| crystal | symmetry | method | bulk modulus [GPa] |
|---|---|---|---|
| FeCo2Ni | P-6m2 | PET-OMat-S (machine-learned potential) | 150 |
| Cd2SeTe | P-4m2 | PBE | 39 |
| La2ScYO6 | P21/c | r²SCAN | 156 |
| Ti3W3C5 | Cm | PET-OMat-S (machine-learned potential) | 222 |
| SrCaNb2O6 | P4/mmm | PBE | 176 |
| ZnCdSeTe | P3m1 | LDA | 55 |
| Ir2GeSi2 | I4/mmm | MACE-MPA-0 (machine-learned potential) | 166 |
| TaNbP2 | P-6 | PET-OMAD-S (machine-learned potential) | 144 |
| Zn2SSe | P3m1 | Stillinger-Weber (force field) | 84 |
| Cu2ScGaO4 | P-3m1 | SevenNet-l3i5 (machine-learned potential) | 145 |
| AlSi2NbO8 | I-4m2 | MACE-MPA-0+D3(BJ) (machine-learned potential) | 243 |
| Ga6InAs3Sb4 | R3m | PET-OMat-S (machine-learned potential) | 46 |